First-principles data

| crystal | symmetry | case | method | result |
|---|---|---|---|---|
| TiVGe | #129 | - | r²SCAN | a 3.572 Å; unit-cell parameter c 7.034 Å |
| dihafnium silicide | #140 | niobium at the hafnium position, 6.25% Nb doping | r²SCAN | a 6.528 Å; unit-cell parameter c 5.168 Å; average distance from the dopant site to its 15 nearest neighbors 3.142 Å; volume change per atom -0.942 % |
| Cr₃N₂ | #12 | carbon at the nitrogen position (site 2 of 3), 1 of 18 replaced | r²SCAN | a 13.41 Å; lattice parameter b 2.713 Å; unit-cell parameter c 7.488 Å; average distance from the dopant site to its 6 nearest neighbors 2.018 Å; volume change per atom 0.150 % |
| AgCu₅ | #65 | palladium at the copper position (site 2 of 3), 1 of 30 replaced | r²SCAN | a 3.672 Å; lattice parameter b 11.01 Å; unit-cell parameter c 3.725 Å; average distance from the dopant site to its 12 nearest neighbors 2.633 Å; volume change per atom 0.907 % |
| MgSn3 | I4/mmm | Ga substituting for Sn (site 2 of 2), 1 in 24 | GGA-PBEsol | a 4.536 Å; unit-cell parameter c 9.630 Å; average distance from the dopant site to its 12 nearest neighbors 3.219 Å; volume change per atom -0.976 % |
| YCuO3 | Pnma | - | HSE | a 6.310 Å; lattice parameter b 6.882 Å; unit-cell parameter c 5.216 Å; ρ 5.878 g cm⁻³; mean distance to the closest neighbouring atom 1.918 Å; smallest interatomic separation 1.811 Å |
| RbF₂ | #139 | - | r²SCAN | a 3.893 Å; unit-cell parameter c 7.402 Å |
| SrPd₆Sb₄ | #187 | yttrium at the strontium position, 1 of 6 replaced | GGA-PBEsol | a 7.620 Å; unit-cell parameter c 4.224 Å; average distance from the dopant site to its 12 nearest neighbors 3.299 Å; volume change per atom -0.319 % |
| Sr₂Zn₂Sb₂O | #194 | - | r²SCAN | a 4.458 Å; unit-cell parameter c 19.67 Å |
| CaTi₃Bi₄ | #69 | tungsten at the calcium position, 1 of 4 replaced | r²SCAN | a 5.929 Å; lattice parameter b 10.35 Å; unit-cell parameter c 25.50 Å; average distance from the dopant site to its 17 nearest neighbors 3.690 Å; volume change per atom 0.219 % |
| Ru4Cu3O12 | Im-3 | - | r²SCAN | a 7.305 Å |
| Al₄Zr₂C₅ | #12 | mercury at the aluminum position (site 1 of 2), 1 of 12 replaced | r²SCAN | a 5.823 Å; lattice parameter b 3.362 Å; unit-cell parameter c 14.01 Å; average distance from the dopant site to its 4 nearest neighbors 2.266 Å; volume change per atom 2.770 % |